DFT results

compound & symmetry & method & electron m* (∥ b) [m0] & m_e* (12° from [101̄]) [m0] & m_e* (13° from [101]) [m0] \\
\hline
Tl₆Br₃ClF₂ & C2/m & r²SCAN+rVV10 & 0.31 & 0.32 & 0.41 \\